{"compound": "PdCuH", "space_group": "P4/mmm, tetragonal", "method": "isotropic Eliashberg theory in r²SCAN", "superconducting critical temperature Tc (isotropic Migdal–Eliashberg, r2SCAN) [K]": 0.6}
{"compound": "ScMgPd", "space_group": "P-62m, hexagonal", "method": "isotropic Eliashberg theory in r²SCAN", "superconducting critical temperature Tc (isotropic Migdal–Eliashberg, r2SCAN) [K]": 2.1}